Zr2CuSb [P21/m, monoclinic] by r2SCAN -> ρλ along the worst axis 31.6 ×10⁻¹⁶ Ω m²
GaVF3 [Pm-3m, cubic] by r2SCAN+U -> energy offset ΔE to the next same-spin valence band 0.00 eV
Ba4SiAs4 [P42/nmc] by r2SCAN+rVV10 -> stiffness coefficient c11 64.2 GPa, stiffness coefficient c12 37.5 GPa, stiffness coefficient c13 20.9 GPa, stiffness coefficient c33 79.5 GPa, stiffness coefficient c44 16.8 GPa, stiffness coefficient c66 34.4 GPa
ordered TmSI0.5Cl0.5 [Pmm2, orthorhombic] by r2SCAN+rVV10 shifted to the HSE06 gap -> static refractive index n(0) 2.15, high-frequency dielectric constant 4.61, refractive index n (λ = 589 nm) 2.24, optical anisotropy Δn in the long-wavelength limit 0.083, Δn at 589 nm 0.106, Abbe no. 17
NH4Zr2(PO4)3 [R3c] by r2SCAN -> nitrogen 2p occupation number per atom 4.2, occupied N 2p band center relative to the valence band maximum -7.40 eV, hydrogen 1s occupation number per atom 0.4, occupied H 1s band center relative to the valence band maximum -7.41 eV, zirconium 4d occupation number per atom 1.7, occupied Zr 4d band center relative to the valence band maximum -3.89 eV
Pd8AsS2 [C2/m, monoclinic] by r2SCAN -> ħω_p 3.00 eV, Fermi-surface rms average of v_F 2.96 ×10⁵ m/s, bulk resistivity × electron mean free path 18.1 ×10⁻¹⁶ Ω m², ħω_p,min 2.26 eV, ω_p,max 3.66 eV, product of bulk resistivity and mean free path (ρ_0λ) along the optimal axis 13.0 ×10⁻¹⁶ Ω m²
YAu6Si2 [P4/mmm, tetragonal] by r2SCAN -> cell volume per atom 18.1 A^3/atom
Y3WC3 [Cmcm, orthorhombic] by r2SCAN -> net magnetic moment μ 0.07 μB per atom
CsBiSiO4 [P21/m, monoclinic] by r2SCAN shifted to the HSE06 gap -> static refractive index n(0) 1.80, high-frequency dielectric constant 3.25, refractive index n (λ = 589 nm) 1.84, optical anisotropy Δn in the long-wavelength limit 0.059, Δn at 589 nm 0.066, Abbe no. 33
Ba12Pd6Au [Im-3] by r2SCAN -> closest Pd–Pd contact distance 2.75 Å, minimum Ba–Pd interatomic distance 3.12 Å, minimum Ba–Au interatomic distance 4.13 Å
CsBaAcCl6 [P-31c, trigonal] by r2SCAN+rVV10 -> Ba quadrupolar coupling magnitude 30.2 MHz, highest NQR transition frequency for Ba 15.1 MHz, electric field gradient (EFG) V_zz at actinium nuclei 10.9 ×10²¹ V/m², actinium electric field gradient (EFG) asymmetry parameter 0.00, electric field gradient (EFG) V_zz at chlorine nuclei -1.77 ×10²¹ V/m², chlorine electric field gradient (EFG) asymmetry parameter 0.94
Na2PbPuTe4 [P2/m, monoclinic] by r2SCAN+rVV10 -> CBM effective mass 9.80 m_0
Na4PoSe [P4/mmm, tetragonal] by r2SCAN+rVV10 -> average net Bader charge per Na atom 0.82 e, average net Bader charge per Po atom -1.61 e, average net Bader charge per Se atom -1.67 e
ordered ScAs0.25P0.75 [Cmmm, orthorhombic] by r2SCAN -> occupied P 3p band center relative to the Fermi level -2.62 eV
Sc6GeC2S3 [C2/m, monoclinic] by r2SCAN -> carbon 2p occupation number per atom 3.5, occupied C 2p band center relative to the Fermi level -1.97 eV, sulfur 3p occupation number per atom 4.8, occupied S 3p band center relative to the Fermi level -4.28 eV
K2CaNpF8 [I-4m2] by r2SCAN+U -> magnitude of the Np spin magnetic moment with spin-orbit coupling 2.53 μB, total spin moment (SOC included) 2.88 μB per formula unit